First-principles data

* TbNi4Au (space group #216): DFT-r2SCAN size of the spin moment μ_S per nickel atom with spin-orbit interaction, neglecting 4f moments 0.40 μ_B, net spin magnetic moment with spin-orbit coupling, excluding 4f moments 1.33 μB per formula unit
* Sr8Mg3FeMo4O24 (space group C2/m): r2SCAN+U iron 3d occupation number per atom 6.1, occupied Fe 3d band centre relative to the VBM -4.00 eV, molybdenum 4d occupation number per atom 3.3, occupied Mo 4d band centre relative to the VBM -5.97 eV, oxygen 2p occupation number per atom 5.1, occupied O 2p band centre relative to the VBM -3.86 eV
* Mn3FeO8 (space group #186): r2SCAN+U d ln M/d ln V 0.56, bulk modulus B 134 GPa
* Fe15O16 (space group #12): r2SCAN+U hull distance 57 meV/atom, ρ 5.52 g/cm³
* TaPt5Zn4 (space group P4/mmm): DFT-r2SCAN volume-normalised absorption cross-section of a small spherical particle in water over 400–700 nm 19 μm²/μm³, volume-normalised absorption cross-section of a small spherical particle in water over 700–1350 nm 4.3 μm²/μm³
* Sr3Pt4Si2 (space group #12): DFT-r2SCAN interband part of Im ε(ω) at a photon energy of 3 eV 8.9, interband part of Im ε(ω) at a photon energy of 5 eV 5.7
* Mg2Ag8Zn (space group Imm2): DFT-r2SCAN avg. Bader charge (Mg) 1.55 e, avg. Bader charge (Ag) -0.43 e, avg. Bader charge (Zn) 0.31 e
* Sr2Au4GaGe3 (space group #115): DFT-r2SCAN Fermi-level DOS including spin-orbit effects 0.38 per eV per atom
* Ni4RhPt5 (space group #123): DFT-r2SCAN magnetisation μ_0M 0.58 T, spin polarization at the Fermi level -56 %
* Hf2Ti3Bi2 (space group #12): DFT-r2SCAN elastic constant C11 147 GPa, elastic constant C12 78.0 GPa, elastic constant C13 60.6 GPa, elastic constant C22 129 GPa, elastic constant C23 84.7 GPa, elastic constant C33 151 GPa
* Dy2OsB6 (space group #55): DFT-r2SCAN unscreened Drude plasma frequency ħω_p 1.70 eV, lowest of the three principal unscreened plasma energies 1.25 eV, lowest volume plasmon energy E_p 20.24 eV, solar energy absorption of an opaque layer 56 %, T_lum (film thickness 10 nm) 27 %, spectral width of the hyperbolic regime 0.00 eV
* CaMgGa4 (space group #71): DFT-r2SCAN intensity reflection coefficient at 450 nm 69 %, intensity reflection coefficient at 550 nm 67 %, intensity reflection coefficient at 633 nm 63 %, intensity reflection coefficient at 650 nm 62 %
* ZrPdSb2 (space group #129): DFT-r2SCAN average volume per atom 21.2 Å^3/atom
* K4Pu3SbTe8 (space group #166): r2SCAN+rVV10 mean K Bader volume 22.5 Å^3, mean Pu Bader volume 23.6 Å^3, mean Sb Bader volume 25.6 Å^3, mean Te Bader volume 49.2 Å^3
* La2MgSi2 (space group #127): DFT-r2SCAN average volume per atom 25.5 Å^3/atom
* TlCdO(PO4) (space group C2/c): DFT-r2SCAN r2SCAN band gap before spin-orbit correction 1.70 eV
* LaZn11Ga (space group #12): DFT-r2SCAN bare plasma frequency ω_pl 5.62 eV, √⟨v_F²⟩ 9.10 ×10⁵ m/s, product of resistivity and mean free path 15.2 ×10⁻¹⁶ Ω m², min. plasma freq. 5.00 eV, maximum plasma frequency 6.68 eV, ρ × λ (best axis) 11.3 ×10⁻¹⁶ Ω m²
* K4ZrS4 (space group P-1): r2SCAN+rVV10 average volume per atom 31.8 Å^3/atom
* Y5Ru2In2 (space group Cmce): DFT-r2SCAN λ_dip (reflectance) 450 nm, dip reflectivity R_dip 50 %
* GaNb4Te6Se2 (space group Imm2): r2SCAN+rVV10 mean Ga Bader volume 17.7 Å^3, mean Nb Bader volume 15.5 Å^3, mean Te Bader volume 33.6 Å^3, mean Se Bader volume 28.5 Å^3
* Ti2Nb5Mo (space group #139): DFT-r2SCAN bare plasma frequency ω_pl 5.59 eV, √⟨v_F²⟩ 3.91 ×10⁵ m/s, product of resistivity and mean free path 6.54 ×10⁻¹⁶ Ω m², min. plasma freq. 4.49 eV, maximum plasma frequency 6.07 eV, ρ × λ (best axis) 5.55 ×10⁻¹⁶ Ω m²
* BaSO3 (space group Pm): DFT-r2SCAN elastic constant C44 21.3 GPa, elastic constant C55 3.9 GPa, elastic constant C66 31.3 GPa, elastic constant C15 1.1 GPa, elastic constant C25 2.5 GPa, elastic constant C35 4.7 GPa
* Li4ErTm3Te8 (space group #166): r2SCAN+rVV10 shifted to the HSE06 gap static index of refraction (electronic only) 2.76, electronic dielectric constant 7.60, n(589 nm) 3.11, birefringence in the long-wavelength limit 0.137, birefringence (λ = 589 nm) 0.265, direct-transition absorption onset at α = 1 × 10⁴ cm⁻¹ 2.90 eV
* NbW3(PO4)6 (space group P1): DFT-HSE06 largest unsigned sphere-projected magnetic moment among tungsten sites 1.41 μ_B